{"compound": "CdTi deposited on a-Al2O3", "method": "r²SCAN", "remark": "a learned potential made the glass; this method failed a lab check: effective work function on HfO₂", "effective work function [eV]": 3.71}
{"compound": "Ta3Pt deposited on a-HfO2", "method": "r²SCAN", "remark": "a learned potential made the glass; this method failed a lab check: effective work function on HfO₂", "effective work function [eV]": 3.78}
{"compound": "Mo3Sc deposited on a-HfSiO4", "method": "r²SCAN", "remark": "a learned potential made the glass; this method failed a lab check: effective work function on HfO₂", "effective work function [eV]": 3.80}
{"compound": "AuMg deposited on a-HfO2", "method": "r²SCAN", "remark": "a learned potential made the glass; this method failed a lab check: effective work function on HfO₂", "effective work function [eV]": 3.56}
{"compound": "BeFe deposited on a-SiO2", "method": "r²SCAN", "remark": "a learned potential made the glass", "effective work function [eV]": 3.91, "work function of the parted electrode [eV]": 4.28, "unrelaxed work of separation [J/m²]": 1.02}
{"compound": "Ru3Lu deposited on a-HfSiO4", "method": "r²SCAN", "remark": "a learned potential made the glass; this method failed a lab check: effective work function on HfO₂", "effective work function [eV]": 3.85}
{"compound": "Ba3Al deposited on a-SiO2", "method": "r²SCAN", "remark": "a learned potential made the glass", "effective work function [eV]": 2.79, "work function of the parted electrode [eV]": 2.33}
{"compound": "Ta3Mo deposited on a-ZrO2", "method": "r²SCAN", "remark": "a learned potential made the glass; this method failed a lab check: effective work function on HfO₂", "effective work function [eV]": 4.00}
{"compound": "InTi deposited on a-HfSiO4", "method": "r²SCAN", "remark": "a learned potential made the glass; this method failed a lab check: effective work function on HfO₂", "effective work function [eV]": 4.13}
{"compound": "FeSr deposited on a-Al2O3", "method": "r²SCAN", "remark": "a learned potential made the glass; this method failed a lab check: effective work function on HfO₂", "effective work function [eV]": 3.29}
{"compound": "Ru3Zr deposited on a-ZrO2", "method": "r²SCAN", "remark": "a learned potential made the glass; this method failed a lab check: effective work function on HfO₂", "effective work function [eV]": 4.18}
{"compound": "Fe on amorphous ZrO2", "method": "r²SCAN", "remark": "a learned potential made the glass; this method failed a lab check: effective work function on HfO₂", "effective work function [eV]": 4.28}